(10-10)-oriented Sn2In3NiY3 surface (#189), 19.5 Å film
functional: DFT (PBEsol)
work function: 3.51 eV

TaPdF6 (#12)
functional: HSE06+D3(BJ)
remark: doubtful: it includes the strain energy of another functional's geometry
formation energy: -2.52 eV/atom

CsPbBr3 (Cmcm)
functional: hybrid DFT (HSE06)
calculated widest gap near the Fermi level: 3.597 eV
calculated gap between filled and empty levels: 3.597 eV

In12Se3S (#166)
functional: r²SCAN+rVV10
calculated band gap: 0.00 eV

(1 0 0)-oriented Sn4CdSe5 surface (#87), 9.3 Å film
functional: HISS
calculated band gap: 1.17 eV

Al4Ag2MoNb (#25)
functional: DFT (r2SCAN)
lattice constant a: 3.861 Å
lattice constant b: 3.941 Å
lattice constant c: 8.483 Å

(1 1 0)-oriented InTl4Br5 surface (#87), 7.3 Å film
functional: SCAN+rVV10
calculated smallest direct gap: 2.638 eV

Zn2STe (#8), Se_Te (site 2 of 3), 1 in 9
functional: MACE-MPA-0+D3(BJ) (machine-learned potential)
substitution energy: -0.83 eV